First-principles data

The band of the antisymmetric deformation of CH3 bonded to N (4 modes per cell) at the reacting site before the step O-H* + O-SiMe2(NMe2)* → (O)2SiMe2* + HNMe2 (earlier: SiMe2(NMe2)2 binds at O-H and loses NMe2 as HNMe2) on amorphous SiO2 with 4.1 OH per nm² (1.5 nm² cell) was studied in GGA-PBEsol (remark: not checked against measurements; one small patch, and a learned potential made the glass; rough, from few k-points), where its infrared intensity (per cell, summed over both in-plane directions) equals 56 km/mol.

Within GGA-PBEsol, the band of the bend of SiH bonded to three Si (2 modes per cell) at the reacting site after the step SiH4(g) → SiH3* + H* (at the two atoms of one dimer (bare Si and bare Si)) on adsorbate-free Si(001)-(2x1) (slab model with a cell area of 2.4 nm²) (remark: not checked against measurements; the product may have lower forms) is found to have an infrared intensity (per cell, field normal to the surface) of 0.1 km/mol.